DFT results

Formula & Space group & Method & Lowest q = 0 optical phonon frequency ν_opt (minus sign if imaginary) [cm⁻¹] \\
\hline
Hf2Zr4RuSn2 & Amm2 & GGA-PBEsol & 70.77 \\